Computed values

H2 on iodine-covered, Al-terminated θ-CuAl2(001) (I coverage 7.5 nm⁻²), A = 1.46 nm² by rev-vdW-DF2 (remark: the surface itself rearranges; may include a further rebuilding of the surface) -> length of the H–H bond in the adsorbed state 0.75 Å